Computed values

Q: What does PBE give for Co₂Si (cobalt silicide) [No. 139] (on the lattice of Pt2Si)?
A: The density of states N(E) averaged over approximately EF ± 0.2 eV is 1.820 states/eV per atom, the mean Fermi speed is 2.181 10⁵ m/s, the spin polarisation of the electronic states near the Fermi level is -71.77 %, the max. atomic spin moment ms is 0.802 Bohr magnetons, the polarization-averaged intraband plasma energy is 4.686 eV and the Drude plasma frequency for light polarized in the basal plane is 4.646 eV.

Q: What does r²SCAN give for rocksalt ZrC [No. 225]?
A: The density of states N(E) averaged over approximately EF ± 0.2 eV is 0.130 states/eV per atom.

Q: What does rVV10 give for WPtSe₄ (tungsten platinum selenide) [No. 156] (on the lattice of WSnSe4)?
A: The density of states N(E) averaged over approximately EF ± 0.2 eV is 0.235 states/eV per atom.

Q: What does vdW-DF-C09 give for intermetallic WCo₇ [No. 123]?
A: The density of states N(E) averaged over approximately EF ± 0.2 eV is 1.026 states/eV per atom, the spin polarisation of the electronic states near the Fermi level is -47.81 % and the max. atomic spin moment ms is 1.769 Bohr magnetons.

Q: What does PBEsol give for FeTi2S4 [C2/m] (+1% biaxial strain in the (001) plane) (remark: doubtful: the average over energy may be far from the value at the Fermi level itself, and can even change the other way)?
A: The density of states N(E) averaged over approximately EF ± 0.2 eV is 0.554 states/eV per atom.

Task: estimate the WC result for LuAg2 [I4/mmm].
Answer: density of states N(E) averaged over approximately EF ± 0.2 eV 0.359 states/eV per atom and mean Fermi speed 6.593 10⁵ m/s

Task: estimate the LDA result for SiSn [No. 221] (at 2 GPa).
Answer: density of states N(E) averaged over approximately EF ± 0.2 eV 0.514 states/eV per atom and mean Fermi speed 14.91 10⁵ m/s

Task: estimate the r²SCAN result for CaLaFe2O6 [Fm-3m].
Answer: density of states N(E) averaged over approximately EF ± 0.2 eV 0.241 states/eV per atom, spin polarisation of the electronic states near the Fermi level -19.89 % and max. atomic spin moment ms 3.475 Bohr magnetons

Task: estimate the r²SCAN result for TiW [R-3m].
Answer: density of states N(E) averaged over approximately EF ± 0.2 eV 1.401 states/eV per atom and mean Fermi speed 3.875 10⁵ m/s

Q: What does PBEsol give for Sr₂HfNbO₆ (strontium hafnium niobium oxide) [No. 123]?
A: The density of states N(E) averaged over approximately EF ± 0.2 eV is 0.224 states/eV per atom.

Q: What does r²SCAN give for HfSTe [No. 156]?
A: The density of states N(E) averaged over approximately EF ± 0.2 eV is 0.155 states/eV per atom and the mean Fermi speed is 3.526 10⁵ m/s.

Task: estimate the r²SCAN result for In2AlSb3 [P-3m1].
Answer: density of states N(E) averaged over approximately EF ± 0.2 eV 0.558 states/eV per atom

Task: estimate the r²SCAN result for Ge4Si3C [Cm] (-3.6% biaxial strain in the (001) plane, other dimensions held).
Answer: density of states N(E) averaged over approximately EF ± 0.2 eV 0.079 states/eV per atom and average in-plane stress (σxx + σyy)/2 (tensile > 0) -9.656 GPa

Q: What does r²SCAN+rVV10 give for ZrMoS₄ (zirconium molybdenum sulfide) [No. 8]?
A: The density of states N(E) averaged over approximately EF ± 0.2 eV is 0.540 states/eV per atom.

Task: estimate the vdW-DF-cx result for intermetallic LuPtGa₂ [No. 123].
Answer: density of states N(E) averaged over approximately EF ± 0.2 eV 0.482 states/eV per atom and mean Fermi speed 7.244 10⁵ m/s

Q: What does PBE give for intermetallic Mg₃Au [No. 194] (+1.6% biaxial strain in the (0001) plane, other dimensions held)?
A: The density of states N(E) averaged over approximately EF ± 0.2 eV is 0.321 states/eV per atom, the elastic strain energy is 4.828 meV per atom and the average in-plane stress (σxx + σyy)/2 (tensile > 0) is 2.258 GPa.

Q: What does r²SCAN+D4 give for Ga₂PSb [No. 156] (on the lattice of In2PSb)?
A: The density of states N(E) averaged over approximately EF ± 0.2 eV is 0.059 states/eV per atom.

Q: What does r²SCAN give for MoPAs [Cm] (+1.6% uniaxial strain along [100])?
A: The density of states N(E) averaged over approximately EF ± 0.2 eV is 0.274 states/eV per atom, the elastic strain energy is 3.849 meV per atom and the uniaxial stress σ (positive in tension) is 4.860 GPa.

Task: estimate the optB88-vdW result for CsCl-type ScAl (-0.5% biaxial strain in the (001) plane).
Answer: density of states N(E) averaged over approximately EF ± 0.2 eV 0.423 states/eV per atom, mean Fermi speed 4.380 10⁵ m/s, elastic strain energy 0.126 meV per atom and average in-plane stress (σxx + σyy)/2 (tensile > 0) -0.212 GPa

Task: estimate the vdW-DF-cx result for BiRuAl₂S₆ (bismuth ruthenium aluminum sulfide) [No. 146] (at 5 GPa).
Answer: density of states N(E) averaged over approximately EF ± 0.2 eV 0.477 states/eV per atom

Q: What does PBE give for TaW₃CN₃ [No. 156]?
A: The density of states N(E) averaged over approximately EF ± 0.2 eV is 0.379 states/eV per atom.

Q: What does PBE give for body-centered cubic Mo?
A: The density of states N(E) averaged over approximately EF ± 0.2 eV is 0.635 states/eV per atom, the mean Fermi speed is 7.807 10⁵ m/s, the G_VRH is 120.2 GPa, the Young's modulus E in the Hill approximation is 312.5 GPa, the elastic stiffness c11 is 462.9 GPa and the elastic stiffness c12 is 158.4 GPa.
Experiment gives it a shear modulus of 125.6 GPa, a Young's modulus of 343 GPa (bcc), a C11 of 460 GPa (single crystal, 293 K, ultrasonic) and a C12 of 172.7 GPa (single crystal).

Task: estimate the PBE result for CuFeSe₂ (copper iron selenide) [No. 156].
Answer: density of states N(E) averaged over approximately EF ± 0.2 eV 1.049 states/eV per atom, mean Fermi speed 1.933 10⁵ m/s, spin polarisation of the electronic states near the Fermi level -36.14 % and max. atomic spin moment ms 3.168 Bohr magnetons

Task: estimate the revPBE result for MnPtNi6 [Pmm2].
Answer: density of states N(E) averaged over approximately EF ± 0.2 eV 1.330 states/eV per atom, spin polarisation of the electronic states near the Fermi level -60.56 % and max. atomic spin moment ms 3.300 Bohr magnetons

Q: What does LDA+SOC give for AgC₆ (silver carbide) [No. 191]?
A: The density of states N(E) averaged over approximately EF ± 0.2 eV is 0.128 states/eV per atom.

Task: estimate the LDA result for WPbS₂Se₂ [No. 156].
Answer: density of states N(E) averaged over approximately EF ± 0.2 eV 0.608 states/eV per atom

Task: estimate the PBE result for InSe (indium selenide) [No. 225] (on the lattice of InTe).
Answer: density of states N(E) averaged over approximately EF ± 0.2 eV 0.651 states/eV per atom, mean Fermi speed 6.506 10⁵ m/s, polarization-averaged intraband plasma energy 5.279 eV and product of resistivity and electron mean free path, averaged over directions 12.67 10⁻¹⁶ Ω m²

Task: estimate the PBEsol result for Sr2CdFeO4 [I4/mmm] (-2.4% biaxial strain in the (100) plane).
Answer: density of states N(E) averaged over approximately EF ± 0.2 eV 0.499 states/eV per atom, spin polarisation of the electronic states near the Fermi level -65.69 %, max. atomic spin moment ms 2.452 Bohr magnetons, elastic strain energy 11.02 meV per atom and average in-plane stress (σxx + σyy)/2 (tensile > 0) -5.060 GPa

Task: estimate the LDA result for Zn₂BiBr (zinc bismuth bromide) [No. 166] (at 2 GPa).
Answer: density of states N(E) averaged over approximately EF ± 0.2 eV 0.324 states/eV per atom and mean Fermi speed 8.306 10⁵ m/s

Q: What does LDA give for intermetallic Ag₂MnSn [No. 225]?
A: The density of states N(E) averaged over approximately EF ± 0.2 eV is 0.382 states/eV per atom, the mean Fermi speed is 6.379 10⁵ m/s, the spin polarisation of the electronic states near the Fermi level is -36.04 % and the max. atomic spin moment ms is 3.721 Bohr magnetons.

Task: estimate the r²SCAN+rVV10 result for HfTiV₂Si₄ (hafnium titanium vanadium silicide) [No. 6].
Answer: density of states N(E) averaged over approximately EF ± 0.2 eV 0.565 states/eV per atom

Task: estimate the r²SCAN result for intermetallic Li₂AgAl [No. 225].
Answer: density of states N(E) averaged over approximately EF ± 0.2 eV 0.287 states/eV per atom and mean Fermi speed 11.08 10⁵ m/s